crystal  space group  system  functional  remark  result  experiment
cubic BaSr₂O  Fd3̄m, #227  neutral vacancy on the Sr sublattice, 32-atom supercell, elemental reference states  DFT (LDA)  doubtful: it includes the strain energy of another functional's geometry  E_f 1.1 eV  -
V2WMoSi8  P2/m  Bi substituting for Si (next to 1 Mo, 5 Si, 2 V and 2 W), 1 in 16  HSE12s+SOC  -  density of states within about 0.4 eV of the Fermi energy 0.258 states/eV per atom  -
hexagonal Ni₃In₂Bi  P6̄m2, #187  neutral Bi antisite on the Ni site, 36-atom supercell, elemental reference states  DFT-PBEsol  -  E_f 3.5 eV  -
tetragonal GeS₂ (germanium disulphide)  I4̄2d, #122  Ru atom occupying a Ge lattice site, 1 in every 10 substituted  evGW0@r²SCAN  -  calculated max. energy gap near E_F 1.622 eV; calculated HOMO-LUMO gap 1.622 eV  undoped GeS2 (amorphous): optical gap 3.15 eV